First-principles data

| Crystal | Symmetry | Case | Functional | Calculated band gap [eV] |
|---|---|---|---|---|
| Pt2Sc3 (10-10) | No. 164 | film thickness 3.9 Å | SCAN+rVV10 | 0.00 |